{"compound": "RuB", "space_group": "P-6m2", "method": "r2SCAN", "mass density [g/cc]": 9.24, "ΔE vs. competing phases [meV/atom]": -58, "atomisation energy per atom [eV per atom]": 6.60, "DOS(EF) [per eV per atom]": 0.25}
{"compound": "orthorhombic ZrO2", "space_group": "Pbcn", "method": "r2SCAN", "mass density [g/cc]": 5.48, "atomisation energy per atom [eV per atom]": 7.49, "measured": "ZrO2 (monoclinic, P21/c): cohesive energy 7.562 eV per atom (0 K); ZrO2 (phase not stated): density 6.1 g/cm³ (ceramic, approximate value)"}
{"compound": "rhombohedral Tl4Ge8S3", "space_group": "R-3m", "method": "r2SCAN+rVV10", "mass density [g/cc]": 6.41, "ΔE vs. competing phases [meV/atom]": 36, "atomisation energy per atom [eV per atom]": 3.60}
{"compound": "TaSe3", "space_group": "P21/m", "method": "optB86b-vdW", "mass density [g/cc]": 8.12, "ΔE vs. competing phases [meV/atom]": 37, "DOS(EF) [per eV per atom]": 0.26}
{"compound": "CdGeO3 perovskite", "space_group": "Pnma", "method": "r2SCAN", "mass density [g/cc]": 7.54, "ΔE vs. competing phases [meV/atom]": 82, "atomisation energy per atom [eV per atom]": 4.26, "measured": "CdGeO3 (diopside type, C2/c): density 5.7 g/cm³ (direct density measurement)"}
{"compound": "orthorhombic LiIr3O8", "space_group": "Cmmm", "method": "r2SCAN", "mass density [g/cc]": 9.45, "ΔE vs. competing phases [meV/atom]": -24, "atomisation energy per atom [eV per atom]": 4.84, "DOS(EF) [per eV per atom]": 0.37}
{"compound": "orthorhombic MgTe2", "space_group": "Pnnm", "method": "r2SCAN", "mass density [g/cc]": 5.07, "ΔE vs. competing phases [meV/atom]": 40, "atomisation energy per atom [eV per atom]": 2.76}
{"compound": "GaSe", "space_group": "P-6m2", "method": "r2SCAN+rVV10", "mass density [g/cc]": 5.04, "ΔE vs. competing phases [meV/atom]": -90, "atomisation energy per atom [eV per atom]": 3.54, "measured": "GaSe (hexagonal, P63/mmc): density 5.03 g/cm³"}
{"compound": "Tc3N2", "space_group": "R-3m", "method": "r2SCAN", "mass density [g/cc]": 10.17, "ΔE vs. competing phases [meV/atom]": 58, "atomisation energy per atom [eV per atom]": 5.80, "DOS(EF) [per eV per atom]": 0.49}
{"compound": "Tc2IrN", "space_group": "P-6m2", "method": "r2SCAN", "mass density [g/cc]": 14.04, "ΔE vs. competing phases [meV/atom]": 88, "atomisation energy per atom [eV per atom]": 6.26, "DOS(EF) [per eV per atom]": 0.71}
{"compound": "trigonal K2Ba3Ta2W2O15", "space_group": "P-3m1", "method": "r2SCAN", "mass density [g/cc]": 7.08, "ΔE vs. competing phases [meV/atom]": 18, "atomisation energy per atom [eV per atom]": 6.34}
{"compound": "cubic Zn3As2S6", "space_group": "I-43m", "method": "r2SCAN", "mass density [g/cc]": 3.43, "ΔE vs. competing phases [meV/atom]": 28, "atomisation energy per atom [eV per atom]": 3.12}
{"compound": "TaMn", "space_group": "Pm-3m", "method": "r2SCAN", "mass density [g/cc]": 13.87, "ΔE vs. competing phases [meV/atom]": -50, "atomisation energy per atom [eV per atom]": 5.72, "DOS(EF) [per eV per atom]": 0.22}
{"compound": "trigonal TiFe3Si2", "space_group": "P-3m1", "method": "r2SCAN", "mass density [g/cc]": 6.91, "ΔE vs. competing phases [meV/atom]": 5, "atomisation energy per atom [eV per atom]": 5.12}
{"compound": "cubic Mg3Sb2", "space_group": "P213", "method": "r2SCAN+rVV10", "mass density [g/cc]": 3.61, "atomisation energy per atom [eV per atom]": 2.64, "measured": "Mg3Sb2 (P-3m1): density 4.09 g/cm³"}
{"compound": "monoclinic CaBi2O4", "space_group": "C2/m", "method": "r2SCAN+rVV10", "mass density [g/cc]": 7.33, "ΔE vs. competing phases [meV/atom]": 24, "atomisation energy per atom [eV per atom]": 4.57}
{"compound": "cubic ZnS", "method": "r2SCAN+rVV10", "mass density [g/cc]": 4.18, "ΔE vs. competing phases [meV/atom]": -571, "atomisation energy per atom [eV per atom]": 3.34, "measured": "density 4.08 g/cm³ (zincblende, theoretical (fully dense)), cohesive energy 609 kJ/mol (zinc blende)"}
{"compound": "monoclinic AgCuSb2Se4", "space_group": "P21/m", "method": "r2SCAN", "mass density [g/cc]": 5.91, "ΔE vs. competing phases [meV/atom]": 13, "atomisation energy per atom [eV per atom]": 2.98}
{"compound": "orthorhombic PdMoO4", "space_group": "Cmmm", "method": "r2SCAN+U", "mass density [g/cc]": 6.64, "ΔE vs. competing phases [meV/atom]": 133, "DOS(EF) [per eV per atom]": 0.14}
{"compound": "trigonal CsAu3S2", "space_group": "P-3m1", "method": "r2SCAN", "mass density [g/cc]": 7.26, "ΔE vs. competing phases [meV/atom]": -35, "atomisation energy per atom [eV per atom]": 3.38}
{"compound": "cubic CaCr3O4", "space_group": "Pm-3n", "method": "r2SCAN+U", "mass density [g/cc]": 4.73, "ΔE vs. competing phases [meV/atom]": 109}
{"compound": "Tb3ZrS6", "space_group": "Pnnm", "method": "r2SCAN+rVV10", "mass density [g/cc]": 6.05, "ΔE vs. competing phases [meV/atom]": 15, "DOS(EF) [per eV per atom]": 0.25}
{"compound": "orthorhombic Mg2Rh3Be", "space_group": "Cmmm", "method": "r2SCAN", "mass density [g/cc]": 7.58, "atomisation energy per atom [eV per atom]": 4.38, "DOS(EF) [per eV per atom]": 0.554}
{"compound": "RuSiSe", "space_group": "P21/c", "method": "r2SCAN+rVV10", "mass density [g/cc]": 7.06, "atomisation energy per atom [eV per atom]": 5.17}